DFT results

r2SCAN+rVV10 gives the reaction BuSH → SBu* + H* (by S-H scission, opening one of the surface's Si-O bonds; BuSH = butanethiol) on amorphous SiO2 with 4.1 F per nm² (1.45 nm² cell) (remark: one patch of a glass that a learned potential made; the slab has a lower form) a d(H–O) of the new bond in the product of 0.96 Å and a d(S–Si) of the new bond in the product of 2.09 Å.